rVV10 run on HfNbPtS6 [No. 156], neutral Pt antisite on the Nb site (Pt_Nb), calculated in a cell of 36 atoms finished: DOS within ~0.4 eV of EF = 0.243 states/eV per atom
GGA-PBEsol run on AgCu4U [No. 216], Zr dopant on a U site (Zr_U), on 1 of 4 sublattice sites (remark: not the ground state) finished: DOS within ~0.4 eV of EF = 1.187 states/eV per atom, spin polarization near the Fermi level = 64.61 %, net magnetic moment of the simulation cell (spin only) = 4.241 μ_B, largest atomic spin magnetic moment = 1.487 μ_B
HSE12 run on ordered MoSe0.5Te1.5, neutral Te vacancy (V_Te) (site 1 of 3) in a sheet, calculated in a cell of 36 atoms finished: DOS within ~0.4 eV of EF = 0.203 states/eV per atom
r²SCAN run on NSr3Zn [No. 221], neutral N vacancy (V_N), calculated in a cell of 35 atoms finished: DOS within ~0.4 eV of EF = 0.737 states/eV per atom